Cs2Ir8BeAl5Ge2 in I4/mmm by r²SCAN+rVV10 -> bulk elastic modulus 61 GPa
Hf3GeN2 in P63/mmc by HSE06 -> calculated E_g 0.0 eV